Calculated properties

| Crystal | Space group | Case | Functional | Remark | Result |
|---|---|---|---|---|---|
| NaAgGa₂O₄ | #82 | - | phonons at Γ and the response to a field (r²SCAN) | - | static permittivity, as AMSET was given it 8.3; polar phonon's effective energy 53 meV |
| Sc4GeS2 | Pnma | - | r²SCAN, for the best-conducting or the mean polarisation | above a zero of ε1 at 1.86 eV that is too damped to count | energy of the lowest plasmon for the best-conducting or the mean polarisation 17.67 eV |
| Sr₂Bi₂Te₅ | #164 | temperature: 300 | Boltzmann equation in PET-MAD, on a structure that the potential relaxed and DFT didn't | - | mean lattice thermal conductivity at 300 K by the Boltzmann equation in a learned potential 1.49 W/(m K); lattice thermal conductivity in its best direction at 300 K by the Boltzmann equation in a learned potential 2.06 W/(m K); mean lattice thermal conductivity with one isotope of each element at 300 K by the Boltzmann equation in a learned potential 1.50 W/(m K); mean width of the phonons, as a share of their frequency, at 300 K by the Boltzmann equation in a learned potential 2.17 %; share of the lattice thermal conductivity that is tunnelling between modes at 300 K by the Boltzmann equation in a learned potential 9.05 %; share of the heat-carrying phonons' scattering that is by four-phonon collisions at 300 K by the Boltzmann equation in a learned potential 7.5 % |
| GaSI | #88 | - | r²SCAN, of the electrons alone, at long wavelengths | - | refractive index 2.146; birefringence 0.036 |